DFT results

## cubic LaMgMnH6 (F-43m)
HSE results
net spin moment: 0.00 Bohr magnetons per atom